Computed values

Ti2LaKO6 [No. 38], H-for-O substitution (H_O) (site 3 of 3), 1 out of 24 by r2SCAN → calculated maximum gap around the Fermi energy 2.410 eV, calculated HOMO-LUMO gap 0.000 eV